First-principles data

orthorhombic Ag2BaO3SeSi (Cmm2, no. 35), (100) plane strained biaxially by +2%
functional: WC
remark: doubtful: the gap is so narrow that the bands may be crossed or inverted
calculated bandgap energy: 0.04 eV

ScTiHf2Pd12 (I4/mmm)
functional: SOGGA
calculated bandgap energy: 0.00 eV